ordered W0.5Mo0.5N [Pmm2] | DFT-PBEsol | electronic density of states near the Fermi level (within about 0.2 eV): 0.508 states/eV per atom | average Fermi velocity: 5.595 10⁵ m/s
NbTiSiGe [Pmmm], under an applied pressure of 10 GPa | DFT-PBE | electronic density of states near the Fermi level (within about 0.2 eV): 0.580 states/eV per atom | average Fermi velocity: 4.727 10⁵ m/s
ordered Sn0.25Ge0.75 [R3m] | rev-vdW-DF2 | electronic density of states near the Fermi level (within about 0.2 eV): 0.087 states/eV per atom
NbMoSe2Te2 [P-6m2] | PBE+D3(BJ) | electronic density of states near the Fermi level (within about 0.2 eV): 0.814 states/eV per atom